DFT results

We ran r²SCAN on Zr6RhSe2 (P-62m, #189) and found that its mean Zr Bader volume is 17.7 Å3, its mean Rh Bader volume is 24.8 Å3 and its mean Se Bader volume is 24.5 Å3.
When VCrIr2 (P4/mmm, #123) is calculated with r²SCAN, the mean V Bader volume is 9.0 Å3, the mean Cr Bader volume is 9.5 Å3 and the mean Ir Bader volume is 18.0 Å3.
We ran r2SCAN+rVV10 on Cd2SnAs4 (Pnma) and found that its mean Cd Bader volume is 22.1 Å3, its mean Sn Bader volume is 24.7 Å3 and its mean As Bader volume is 27.9 Å3.
We ran r²SCAN on Co2NiPd6 (C2/m, #12) and found that its mean Co Bader volume is 10.8 Å3, its mean Ni Bader volume is 10.9 Å3 and its mean Pd Bader volume is 15.3 Å3.
When SiB6 (silicon hexaboride) (R-3m, #166) is calculated with r²SCAN, the mean Si Bader volume is 10.1 Å3 and the mean B Bader volume is 9.1 Å3.
When 1T-titanium diselenide is calculated with r2SCAN+rVV10, the mean Ti Bader volume is 9.5 Å3 and the mean Se Bader volume is 28.3 Å3.
When YMgFe2O6 (P1) is calculated with r2SCAN+U, the mean Mg Bader volume is 5.0 Å3, the mean Y Bader volume is 11.7 Å3, the mean Fe Bader volume is 7.2 Å3 and the mean O Bader volume is 12.4 Å3.
We ran r²SCAN on KSbF5 (Cm, #8) and found that its mean K Bader volume is 20.5 Å3, its mean Sb Bader volume is 15.3 Å3 and its mean F Bader volume is 17.1 Å3.
We ran r2SCAN+rVV10 on Li2Ba2SbP (P-6m2, #187) and found that its mean Li Bader volume is 4.2 Å3, its mean Ba Bader volume is 29.7 Å3, its mean Sb Bader volume is 55.9 Å3 and its mean P Bader volume is 47.0 Å3.
We ran r2SCAN+rVV10 on Fr4Br3Cl (Pm-3m, #221) and found that its mean Fr Bader volume is 46.1 Å3, its mean Br Bader volume is 47.4 Å3 and its mean Cl Bader volume is 42.9 Å3.
When MgXe2 (P4/nmm, #129) is calculated with r2SCAN+rVV10, the mean Mg Bader volume is 40.6 Å3 and the mean Xe Bader volume is 52.8 Å3.
When Ba4AgIn2 (I4/mmm, #139) is calculated with r²SCAN, the mean Ba Bader volume is 35.4 Å3, the mean Ag Bader volume is 46.7 Å3 and the mean In Bader volume is 54.0 Å3.
We ran r²SCAN on Mg5Ru (C2/m, #12) and found that its mean Mg Bader volume is 10.7 Å3 and its mean Ru Bader volume is 61.9 Å3.
When CrPt8Ga2 (C2/m) is calculated with r²SCAN, the mean Cr Bader volume is 9.8 Å3, the mean Pt Bader volume is 16.9 Å3 and the mean Ga Bader volume is 10.0 Å3.
When TlSbSiSe4 (P21/m, #11) is calculated with r2SCAN+rVV10, the mean Tl Bader volume is 30.9 Å3, the mean Sb Bader volume is 23.0 Å3, the mean Si Bader volume is 7.8 Å3 and the mean Se Bader volume is 33.0 Å3.
When ZrGa2 (I41/amd) is calculated with r²SCAN, the mean Zr Bader volume is 15.3 Å3 and the mean Ga Bader volume is 18.9 Å3.
We ran r²SCAN on CuAgZn2 (P4/mmm, #123) and found that its mean Cu Bader volume is 13.0 Å3, its mean Ag Bader volume is 17.4 Å3 and its mean Zn Bader volume is 12.7 Å3.
When C18H32Cl2N2O4 (P-1, #2) is calculated with r2SCAN+rVV10, the mean C Bader volume is 8.7 Å3, the mean H Bader volume is 5.9 Å3, the mean O Bader volume is 16.0 Å3, the mean N Bader volume is 8.4 Å3 and the mean Cl Bader volume is 29.8 Å3.
When defect chalcopyrite HgAl2Se4 is calculated with r²SCAN, the mean Hg Bader volume is 26.1 Å3, the mean Al Bader volume is 6.4 Å3 and the mean Se Bader volume is 36.0 Å3.
We ran r²SCAN on SrMg11Rh (C2/m, #12) and found that its mean Sr Bader volume is 22.2 Å3, its mean Mg Bader volume is 15.6 Å3 and its mean Rh Bader volume is 76.4 Å3.
We ran r²SCAN on Sc2Mg3Cu2 (Cmmm, #65) and found that its mean Sc Bader volume is 13.1 Å3, its mean Mg Bader volume is 20.6 Å3 and its mean Cu Bader volume is 24.9 Å3.
We ran r²SCAN on La3RhGa3Sn2 (P-62m, #189) and found that its mean La Bader volume is 23.6 Å3, its mean Rh Bader volume is 22.9 Å3, its mean Ga Bader volume is 21.1 Å3 and its mean Sn Bader volume is 33.2 Å3.
We ran r²SCAN on Ag2Zn2F7 (Fd-3m, #227) and found that its mean Ag Bader volume is 16.5 Å3, its mean Zn Bader volume is 8.5 Å3 and its mean F Bader volume is 12.8 Å3.
We ran r²SCAN on La3MgPt8 (R3m, #160) and found that its mean La Bader volume is 19.6 Å3, its mean Mg Bader volume is 7.3 Å3 and its mean Pt Bader volume is 20.8 Å3.